First-principles data

inward diffusion of N at the Rh(110) surface (1.6 N atoms/nm², from its most stable site on the surface to that up to 2.15 Å deep) was studied in RPBE on rescaled rev-vdW-DF2 geometries, where its overall barrier (without zero-point energy) equals 1.02 eV.